Bi2Te2S (0001)/RbO (011) heterojunction; r²SCAN+rVV10 with HSE06 band edges; VBO (film relative to the substrate): 0.0404 eV; CBO (film relative to the substrate): -3.22 eV
P-3m1 La2O2Se(0001) on R-3c Al2O3(0001); r²SCAN+rVV10 with HSE06 band edges; VBO (film relative to the substrate): 1.93 eV; CBO (film relative to the substrate): -3.00 eV
CaMoO4 (001)/CaTe (100) heterojunction; r²SCAN+rVV10 with HSE06 band edges; VBO (film relative to the substrate): -4.09 eV; CBO (film relative to the substrate): -1.29 eV
Ar (110)/MgF2 (110) heterojunction; r²SCAN+rVV10 with HSE06 band edges; VBO (film relative to the substrate): 0.389 eV; CBO (film relative to the substrate): 1.17 eV
NaH (100)/MgGeN2 (010) heterojunction, lattice match 2; r²SCAN+rVV10 with HSE06 band edges; VBO (film relative to the substrate): -0.263 eV; CBO (film relative to the substrate): 0.467 eV
CaIn2P2 (10-10)/Ba3P4 (010) heterojunction; r²SCAN+rVV10 with HSE06 band edges; VBO (film relative to the substrate): 0.736 eV; CBO (film relative to the substrate): 0.807 eV
MgO (100)/Ar (100) heterojunction; r²SCAN+rVV10 with HSE06 band edges; VBO (film relative to the substrate): 5.01 eV; CBO (film relative to the substrate): 1.29 eV
Rb2Te (111)/HfS2 (0001) heterojunction; r²SCAN+rVV10 with HSE06 band edges; VBO (film relative to the substrate): 1.30 eV; CBO (film relative to the substrate): 1.98 eV
KMgH3 (110)/B (11-20) heterojunction; r²SCAN+rVV10 with HSE06 band edges; VBO (film relative to the substrate): -2.84 eV; CBO (film relative to the substrate): -1.28 eV
B6As (10-11)/Cu2O (110) heterojunction, lattice match 3; r²SCAN+rVV10 with HSE06 band edges; VBO (film relative to the substrate): -0.865 eV; CBO (film relative to the substrate): 0.574 eV
P42/mnm MgF2(100) on F-43m AlAs(100); r²SCAN+rVV10 with HSE06 band edges; VBO (film relative to the substrate): -6.42 eV; CBO (film relative to the substrate): 1.23 eV
RbPrSe2 (0001)/Ba2Bi2O5 (10-1) heterojunction; r²SCAN+rVV10 with HSE06 band edges (remark: 4f levels left out); VBO (film relative to the substrate): 0.884 eV; CBO (film relative to the substrate): 0.670 eV
BaSe (100)/AlGaAs2 (112) [zincblende (110)] heterojunction; r²SCAN+rVV10 with HSE06 band edges; VBO (film relative to the substrate): -0.946 eV; CBO (film relative to the substrate): -0.0283 eV
InGaAs2 (100) [zincblende (110)]/tetragonal GeO2 (110) heterojunction, lattice match 2; r²SCAN+rVV10 with HSE06 band edges; VBO (film relative to the substrate): 3.06 eV; CBO (film relative to the substrate): -0.131 eV
tetragonal ZrO2 (101)/Y3TaO7 (110) heterojunction; r²SCAN+rVV10 with HSE06 band edges; VBO (film relative to the substrate): -0.567 eV; CBO (film relative to the substrate): 0.0599 eV
HgCdTe2 (001) [zincblende (100)]/CaO2 (001) heterojunction; r²SCAN+rVV10 with HSE06 band edges; VBO (film relative to the substrate): 1.77 eV; CBO (film relative to the substrate): -2.91 eV
MgPSe3 (0001)/hexagonal MoTe2 (0001) heterojunction, lattice match 2; r²SCAN+rVV10 with HSE06 band edges; VBO (film relative to the substrate): -1.53 eV; CBO (film relative to the substrate): 0.265 eV
BaAl2Te4 (100)/CuGaSe2 (103) heterojunction; r²SCAN+rVV10 with HSE06 band edges; VBO (film relative to the substrate): -0.542 eV; CBO (film relative to the substrate): 0.106 eV
Ba3As2O8 (01-12)/CuInS2 (110) heterojunction; r²SCAN+rVV10 with HSE06 band edges; VBO (film relative to the substrate): -2.96 eV; CBO (film relative to the substrate): 2.12 eV
Fm-3m LuN(100) on R-3c Al2O3(0001); r²SCAN+rVV10 with HSE06 band edges; VBO (film relative to the substrate): 3.75 eV; CBO (film relative to the substrate): -3.38 eV
SrAs (10-10)/ZnTe (110) heterojunction; r²SCAN+rVV10 with HSE06 band edges; VBO (film relative to the substrate): 0.791 eV; CBO (film relative to the substrate): -0.672 eV
Pm-3m BaZrO3(110) on P-4m2 InGaAs2(100) [zincblende (110)]; r²SCAN+rVV10 with HSE06 band edges; VBO (film relative to the substrate): -3.36 eV; CBO (film relative to the substrate): 0.760 eV
P63mc AlN(11-20) on P63mc ZnO(11-20), fit 2; r²SCAN+rVV10 with HSE06 band edges; VBO (film relative to the substrate): 0.0859 eV; CBO (film relative to the substrate): 3.21 eV [experiment: the interface of AlN with ZnO: valence band offset = 0.4 eV (in size, film, ZnO grown by plasma-enhanced MBE, XPS), conduction band offset = 3.3 eV (AlN's edge is the higher, film, ZnO grown by plasma-enhanced MBE, XPS)]
Rb2S (111)/SrTiO3 (100) heterojunction, lattice match 2; r²SCAN+rVV10 with HSE06 band edges; VBO (film relative to the substrate): 1.61 eV; CBO (film relative to the substrate): 1.23 eV
MgS (100)/YCrO3 (100) heterojunction, lattice match 2; r²SCAN+rVV10 with HSE06 band edges; VBO (film relative to the substrate): 0.707 eV; CBO (film relative to the substrate): 0.109 eV
KErTe2 (0001)/WSe2 (0001) heterojunction; r²SCAN+rVV10 with HSE06 band edges (remark: 4f levels left out); VBO (film relative to the substrate): 1.27 eV; CBO (film relative to the substrate): 1.50 eV
hexagonal MoTe2 (0001)/TiO2 (100) [P4_2/mnm] heterojunction; r²SCAN+rVV10 with HSE06 band edges; VBO (film relative to the substrate): 2.73 eV; CBO (film relative to the substrate): 0.565 eV
ZrSe3 (001)/Ge (100) heterojunction; r²SCAN+rVV10 with HSE06 band edges; VBO (film relative to the substrate): -0.631 eV; CBO (film relative to the substrate): -0.356 eV
NaH (100)/CaIn2P2 (0001) heterojunction; r²SCAN+rVV10 with HSE06 band edges; VBO (film relative to the substrate): -2.59 eV; CBO (film relative to the substrate): 1.16 eV
rhombohedral LaAlO3 (0001)/AlGaN2 (010) [wurtzite (10-10)] heterojunction; r²SCAN+rVV10 with HSE06 band edges; VBO (film relative to the substrate): -1.44 eV; CBO (film relative to the substrate): -0.582 eV
BaO2 (001)/Ba4As2O (001) heterojunction, lattice match 2; r²SCAN+rVV10 with HSE06 band edges; VBO (film relative to the substrate): -2.20 eV; CBO (film relative to the substrate): 0.520 eV
Se (10-10)/HfS2 (0001) heterojunction; r²SCAN+rVV10 with HSE06 band edges; VBO (film relative to the substrate): 1.25 eV; CBO (film relative to the substrate): 0.975 eV